Calculated properties

1. interstitial H in amorphous In-Si-Zn oxide (In:Si:Zn = 3:1:2), 145-atom sample no. 1, Fermi level at the conduction band minimum, against ½H2: HSE06 (relaxed in HSE06) (remark: a learned potential made the glass; not checked against measurements) defect formation energy at the lowest-energy site, q = +1 -1.03 eV, formation energy of the charge -1 defect at its most stable site, with only hydrides counted in the -1 state 0.89 eV
2. H_i in a-SnO2, 156-atom sample no. 5, Fermi level at the conduction band minimum, against ½H2: HISS (remark: a learned potential made the glass; not checked against measurements; includes a lasting rearrangement of the glass) formation energy of a hydroxyl with two nearby trapped electrons at the most stable site in charge state -1 -0.71 eV